1. Y2NiF8 (C2/m, No. 12), (110)-oriented surface, thickness t = 11.0 Å: HSEsol ionization potential (IP) 7.77 eV
2. GeHfO3 (R3m), (11-20) surface, 11.5 Å film: GGA-PBEsol ionization potential (IP) 5.66 eV
3. CaAl2Se4 (I422, No. 97), (100)-oriented surface, thickness t = 11.2 Å: WC ionization potential (IP) 6.12 eV
4. PtSe2 (R-3m), sheet, 2 layers: HSE12s ionization potential (IP) 5.77 eV
5. BaCu2Se2 (P-3m1, No. 164), (11-20)-oriented surface, thickness t = 4.2 Å: r²SCAN ionization potential (IP) 3.35 eV
6. Ba2HfS2Se2 (I4/mmm, No. 139), (100)-oriented surface, thickness t = 7.4 Å: r²SCAN ionization potential (IP) 4.33 eV
7. InGeBr3 (R-3), (10-11) surface, 12.2 Å film: v2-sregTM ionization potential (IP) 5.31 eV
8. Sn2Ge2S3Se5 (Pm, No. 6), 2D form, 3 ML: HSE06+D3 (remark: doubtful) ionization potential (IP) 6.60 eV
9. RbKCl2 (Fm-3m, No. 225), (110)-oriented surface, thickness t = 5.4 Å: OFR2 ionization potential (IP) 5.45 eV
10. K2MnCl4Br2 (I4/mmm, No. 139), (101)-oriented surface, thickness t = 11.3 Å: vdW-DF-C09 ionization potential (IP) 6.14 eV
11. SrB2C2, (100)-cut slab, ~8 Å thick ({110} of the parent tetragonal lattice): MGGAC ionization potential (IP) 4.40 eV
12. ThNI (P4/nmm, No. 129), 2D form, 3 ML: HSE06+D3(BJ) ionization potential (IP) 6.55 eV
13. K2NaIrH6 (Fm-3m, No. 225), (110)-oriented surface, thickness t = 11.3 Å: r²SCAN ionization potential (IP) 4.28 eV
14. ScTaO4 (P21), (001) surface, 5.1 Å film: r²SCAN ionization potential (IP) 4.69 eV
15. RbInP (C2/m, No. 12), (010)-oriented surface, thickness t = 8.3 Å: HSE ionization potential (IP) 2.79 eV
16. SrCaZnP2 (Cmc21), (010) surface, 8.0 Å film: HSE03 ionization potential (IP) 2.66 eV